Simulation summary

Q: What does AM05 give for Li$_4$Ga$_2$AlInO$_8$ in C2, monoclinic (remark: doubtful: it includes the strain energy of another functional's geometry)?
A: The energy relative to the composition-weighted average of Li$_2$GaAlO$_4$ and Li$_2$GaInO$_4$ in their C2221 forms is 7.961 meV atom⁻¹.